Computed values

| Crystal | Space group | Method | Remark | Largest atomic spin magnetic moment [Bohr magnetons] |
|---|---|---|---|---|
| VGaO3 | Cmcm | optB88-vdW | not the ground state | 1.874 |